[DFT-r2SCAN] Sc5PdCu4 in P4/mmm: Sc 3d partial density of states at the Fermi level per eV per Sc atom = 0.75, Pd 4d partial density of states at the Fermi level per eV per Pd atom = 0.16, Cu 3d partial density of states at the Fermi level per eV per Cu atom = 0.11
[DFT-r2SCAN] PtCuAl in C2/m: Pt 5d partial density of states at the Fermi level per eV per Pt atom = 0.29, Cu 3d partial density of states at the Fermi level per eV per Cu atom = 0.13, Al 3p partial density of states at the Fermi level per eV per Al atom = 0.34
[DFT-r2SCAN] La3YNi4 in Pmm2: La 5d partial density of states at the Fermi level per eV per La atom = 0.84, La 4f partial density of states at the Fermi level per eV per La atom = 0.082, Y 4d partial density of states at the Fermi level per eV per Y atom = 0.74, Ni 3d partial density of states at the Fermi level per eV per Ni atom = 0.29
[DFT-r2SCAN] CaEu2ReO6 in P21/c: Ca 3d partial density of states at the Fermi level per eV per Ca atom = 0.041, Eu 5d partial density of states at the Fermi level per eV per Eu atom = 0.069, Eu 4f partial density of states at the Fermi level per eV per Eu atom = 1.79, Re 5d partial density of states at the Fermi level per eV per Re atom = 1.25, O 2p partial density of states at the Fermi level per eV per O atom = 0.15
[DFT-r2SCAN] Ba2ZnSn in Fm-3m: Ba 5d partial density of states at the Fermi level per eV per Ba atom = 0.034, Zn 3d partial density of states at the Fermi level per eV per Zn atom = 0.00, Sn 5s partial density of states at the Fermi level per eV per Sn atom = 0.009, Sn 5p partial density of states at the Fermi level per eV per Sn atom = 0.018
[DFT-r2SCAN] CoNi5Cu2 in I4/mmm: Co 3d partial density of states at the Fermi level per eV per Co atom = 0.81, Ni 3d partial density of states at the Fermi level per eV per Ni atom = 0.58, Cu 3d partial density of states at the Fermi level per eV per Cu atom = 0.16
[DFT-r2SCAN] Zn6InGa6 in Immm: Zn 3d partial density of states at the Fermi level per eV per Zn atom = 0.013, In 5s partial density of states at the Fermi level per eV per In atom = 0.15, In 5p partial density of states at the Fermi level per eV per In atom = 0.19, Ga 4s partial density of states at the Fermi level per eV per Ga atom = 0.11, Ga 4p partial density of states at the Fermi level per eV per Ga atom = 0.33
[r²SCAN+rVV10] Cu2NiTe3 in P21/m: Cu 3d partial density of states at the Fermi level per eV per Cu atom = 0.25, Ni 3d partial density of states at the Fermi level per eV per Ni atom = 0.88, Te 5s partial density of states at the Fermi level per eV per Te atom = 0.016, Te 5p partial density of states at the Fermi level per eV per Te atom = 0.75
[DFT-r2SCAN] La2Co5Ga4 in Fmmm: La 5d partial density of states at the Fermi level per eV per La atom = 0.35, La 4f partial density of states at the Fermi level per eV per La atom = 0.050, Co 3d partial density of states at the Fermi level per eV per Co atom = 0.32, Ga 4s partial density of states at the Fermi level per eV per Ga atom = 0.027, Ga 4p partial density of states at the Fermi level per eV per Ga atom = 0.22
[DFT-r2SCAN] LaCuSn in P63/mmc: La 5d partial density of states at the Fermi level per eV per La atom = 0.31, La 4f partial density of states at the Fermi level per eV per La atom = 0.024, Cu 3d partial density of states at the Fermi level per eV per Cu atom = 0.043, Sn 5s partial density of states at the Fermi level per eV per Sn atom = 0.003, Sn 5p partial density of states at the Fermi level per eV per Sn atom = 0.087
[DFT-r2SCAN] Ba2Au6Sn3 in P-62m: Ba 5d partial density of states at the Fermi level per eV per Ba atom = 0.41, Au 5d partial density of states at the Fermi level per eV per Au atom = 0.083, Sn 5s partial density of states at the Fermi level per eV per Sn atom = 0.052, Sn 5p partial density of states at the Fermi level per eV per Sn atom = 0.66
[DFT-r2SCAN] SrCo2AsN in Cmcm: Sr 4d partial density of states at the Fermi level per eV per Sr atom = 0.17, Co 3d partial density of states at the Fermi level per eV per Co atom = 0.83, As 4s partial density of states at the Fermi level per eV per As atom = 0.020, As 4p partial density of states at the Fermi level per eV per As atom = 0.20, N 2p partial density of states at the Fermi level per eV per N atom = 0.33
[DFT-r2SCAN] Y5GaSi2 in I4/mcm: Y 4d partial density of states at the Fermi level per eV per Y atom = 0.70, Ga 4s partial density of states at the Fermi level per eV per Ga atom = 0.008, Ga 4p partial density of states at the Fermi level per eV per Ga atom = 0.13, Si 3p partial density of states at the Fermi level per eV per Si atom = 0.11
[DFT-r2SCAN] CaPd6Ga4 in P-6m2: Ca 3d partial density of states at the Fermi level per eV per Ca atom = 0.28, Pd 4d partial density of states at the Fermi level per eV per Pd atom = 0.19, Ga 4s partial density of states at the Fermi level per eV per Ga atom = 0.059, Ga 4p partial density of states at the Fermi level per eV per Ga atom = 0.33
[DFT-r2SCAN] La4PtGa3 in Pmm2: La 5d partial density of states at the Fermi level per eV per La atom = 0.97, La 4f partial density of states at the Fermi level per eV per La atom = 0.10, Pt 5d partial density of states at the Fermi level per eV per Pt atom = 0.21, Ga 4s partial density of states at the Fermi level per eV per Ga atom = 0.019, Ga 4p partial density of states at the Fermi level per eV per Ga atom = 0.56
[DFT-r2SCAN] Zr3Cu3Al2 in P63/mcm: Zr 4d partial density of states at the Fermi level per eV per Zr atom = 1.25, Cu 3d partial density of states at the Fermi level per eV per Cu atom = 0.19, Al 3p partial density of states at the Fermi level per eV per Al atom = 0.38
[DFT-r2SCAN] YNi2Zn10 in Cmcm: Y 4d partial density of states at the Fermi level per eV per Y atom = 1.09, Ni 3d partial density of states at the Fermi level per eV per Ni atom = 0.56, Zn 3d partial density of states at the Fermi level per eV per Zn atom = 0.010
[r²SCAN+rVV10] BaCa2LaTe4 in P2/m: Ba 5d partial density of states at the Fermi level per eV per Ba atom = 0.40, Ca 3d partial density of states at the Fermi level per eV per Ca atom = 0.24, La 5d partial density of states at the Fermi level per eV per La atom = 1.18, La 4f partial density of states at the Fermi level per eV per La atom = 0.16, Te 5s partial density of states at the Fermi level per eV per Te atom = 0.002, Te 5p partial density of states at the Fermi level per eV per Te atom = 0.041
[DFT-r2SCAN] La4AgGa12 in Im-3m: La 5d partial density of states at the Fermi level per eV per La atom = 0.39, La 4f partial density of states at the Fermi level per eV per La atom = 0.12, Ag 4d partial density of states at the Fermi level per eV per Ag atom = 0.059, Ga 4s partial density of states at the Fermi level per eV per Ga atom = 0.068, Ga 4p partial density of states at the Fermi level per eV per Ga atom = 0.24
[DFT-r2SCAN] Ba2Pt4Ga3Al in P-4m2: Ba 5d partial density of states at the Fermi level per eV per Ba atom = 0.44, Pt 5d partial density of states at the Fermi level per eV per Pt atom = 0.32, Ga 4s partial density of states at the Fermi level per eV per Ga atom = 0.086, Ga 4p partial density of states at the Fermi level per eV per Ga atom = 0.43, Al 3p partial density of states at the Fermi level per eV per Al atom = 0.57
[DFT-r2SCAN] Cu3Ag in C2/m: Cu 3d partial density of states at the Fermi level per eV per Cu atom = 0.097, Ag 4d partial density of states at the Fermi level per eV per Ag atom = 0.052
[DFT-r2SCAN] Rh6PdPt in C2/m: Rh 4d partial density of states at the Fermi level per eV per Rh atom = 1.41, Pd 4d partial density of states at the Fermi level per eV per Pd atom = 1.05, Pt 5d partial density of states at the Fermi level per eV per Pt atom = 1.07
[DFT-r2SCAN] V3WMo4 in P4/mmm: V 3d partial density of states at the Fermi level per eV per V atom = 0.51, W 5d partial density of states at the Fermi level per eV per W atom = 0.26, Mo 4d partial density of states at the Fermi level per eV per Mo atom = 0.39
[DFT-r2SCAN] Sr2MgPd2Al in Ibam: Sr 4d partial density of states at the Fermi level per eV per Sr atom = 0.53, Pd 4d partial density of states at the Fermi level per eV per Pd atom = 0.16, Al 3p partial density of states at the Fermi level per eV per Al atom = 0.78